Simulation summary

DFT-HSE06 run on bixbyite indium(III) oxide, cadmium-on-indium substitution, charge 0, spin 1/2, on the In site with 6 O at a mean 2.19 Å, about C2 symmetry, nucleus: In with 6 O at 2.13 to 2.20 Å, 4.14 Å from the atom with the most spin, mean of 2 alike finished: quadrupolar coupling constant C_Q of ¹¹⁵In = 154 MHz, η_Q = 0.41, integrated spin magnetization in the atom's Voronoi volume = -0.002 electrons, PAW-sphere s spin population of the atom = -0.001 electrons, l = 1 component of the spin population in the atom's PAW sphere = -0.001 electrons